DFT results

DFT (PBEsol) gives β-BaCu<sub>2</sub>S<sub>2</sub> (biaxial ε<sub>∥</sub> = +3%, (001) plane) an energy difference ΔE with respect to the unstrained lattice of 12.30 meV/atom and an average in-plane stress (σ<sub>xx</sub> + σ<sub>yy</sub>)/2 (tensile > 0) of 3.491 GPa.
rev-vdW-DF2 predicts that MgO (space group Fm-3m) ([001] axis strained by +1.6%, remaining dimensions unchanged) has a m<sub>e</sub>* of 0.34 m_0.
DFT-LDA gives YCdPb (space group F-43m) a stiffness matrix element C44 of 9.35 GPa, a ν<sub>VRH</sub> of 0.427, a speed of sound (longitudinal, polycrystalline) of 2.866 km/s, a polycrystalline transverse sound velocity of 1.024 km/s and a Θ<sub>D</sub> (elastic) of 116.1 K.
DFT (PBEsol) predicts that ZrMoSi<sub>2</sub> (space group R-3m) (in the unit cell of ZrTaSi<sub>2</sub>) has an average nearest-neighbor distance of 2.567 Å and an average distance from the Mo site to its 6 nearest neighbors of 2.523 Å.